DFT results

HSE06 (partly with r2SCAN force constants) + T-matrix and Boltzmann transport gives Au on Si's site in 4H-SiC (P63mc) (4H polytype, hexagonal (h) Si site, charge -1, 2 unpaired electrons, no free-carrier scattering, 1e20 defects/cm³, averaged over directions) (remark: the same calculation in r2SCAN missed its lab check on dopants that give free carriers; the defect's scattering is probably a little low; leaves out scattering by the defect's spin or reorientation; from a small supercell, whose images affect the defect strongly; the force constants are rough) a phonon thermal conductivity at 300 K with mean free paths limited to 20 nm by boundary scattering of 23.6 W/(m K), a phonon thermal conductivity at 300 K with mean free paths limited to 100 nm by boundary scattering of 45.6 W/(m K) and a phonon thermal conductivity at 300 K with mean free paths limited to 1000 nm by boundary scattering of 64.6 W/(m K).